Computed values

[GGA-PBEsol] MgGa2S3Se in P1: atomic volume = 22.6 Å³/atom
[GGA-PBEsol] SnAs3 in Pmm2: atomic volume = 22.1 Å³/atom
[MS-PBEl] NbRuIr in P63/mmc: atomic volume = 15.2 Å³/atom
[PET-OMat-S (machine-learned potential)] ZrRuCoP2 in I-4m2: atomic volume = 13.8 Å³/atom